Computed values

The reaction GeH4(g) → GeH3* + H* (dissociative adsorption; GeH3 goes to the N atom and H to the Al atom) at two bonded surface atoms (bare Al and bare N) on bare AlN (11-20) surface (1.07 nm² supercell) was studied in r2SCAN+rVV10, where its length of the newly formed Ge–N bond in the product equals 1.84 Å and its length of the newly formed H–Al bond in the product equals 1.59 Å.